crystal, symmetry, theory, remark, result, measured
RbB3O5, "P41, No. 76", DFT (r2SCAN), -, formation energy from the elements -2.55 eV atom⁻¹, -
Mg4ScO4N, "I4/m, No. 87", DFT (r2SCAN), -, average volume per atom 9.9 Å³ per atom, -
RbScF4 (rubidium scandium fluoride), "P4/mmm, No. 123", r²SCAN+rVV10, -, energy separation between the highest and second-highest valence bands at the VBM k-point 0.57 eV; closest approach in energy of the top valence band to the next lower band around the VBM 0.23 eV, -
vacancy-ordered double perovskite Rb2PtI6, -, "r²SCAN+rVV10 with independent particles and r²SCAN+rVV10's gap, where absorption reaches 1 per μm", "by direct transitions alone, 0.72 eV above the indirect gap", photon energy at α = 1 × 10⁴ cm⁻¹ 1.17 eV, -
Sr3Mn4Hg2P6 (strontium manganese mercury phosphide), "C2/m, No. 12", r²SCAN+rVV10, -, average volume per atom 21.7 Å³ per atom, -
Cd2As3I, C2/c, r²SCAN+rVV10, -, lowest optical phonon frequency at Γ 32 cm-1; frequency of the highest optical mode at the Γ point (LO–TO splitting included) 265 cm-1; mean infrared-active phonon frequency 61 cm-1, -
WOBr3, "P-1, No. 2", r²SCAN+rVV10, -, average volume per atom 24.9 Å³ per atom, -
Cr2UO6, P-31m, DFT (r2SCAN), -, density ρ 7.29 g/cm^3; cohesive energy 6.09 eV atom⁻¹, "Cr2UO6 (phase not stated): density = 7.31 g/cm³ (calculated from X-ray cell, powder X-ray diffraction)"
Pb4CdTe5 (lead cadmium telluride), "I4, No. 79", r²SCAN+rVV10, -, density ρ 7.96 g/cm^3; cohesive energy 3.09 eV atom⁻¹, -
Li8SnO6, R-3, DFT (r2SCAN), -, density ρ 3.45 g/cm^3; decomposition energy ΔE_d (compound minus competing phases) -18 meV atom⁻¹; cohesive energy 4.23 eV atom⁻¹, -
Te2SO7, Pmn21, G0W0 with spin-orbit coupling, -, computed electronic band gap 5.59 eV, -
CsLaO2, R-3m, DFT (r2SCAN), -, formation energy from the elements -2.80 eV atom⁻¹, -